Computed values

According to HSE06, orthorhombic magnesium germanium nitride has a ΔHf of -0.63 eV per atom.